Simulation summary

* Ge$_3$N$_4$ (space group I$\bar{4}$3d): DFT (r2SCAN) highest Γ-point phonon frequency of the simulation cell 856.8 1/cm
* ZrGeO$_4$ (space group C222$_1$): MACE-MPA-0 (machine-learned potential) ΔE$_f$ -2.51 eV/atom